First-principles data

YIrGe (Pnma), (010) surface, 6.4 Å film by HSE => D(E) averaged from about 0.2 eV below to about 0.2 eV above E<sub>F</sub> 0.402 states/eV per atom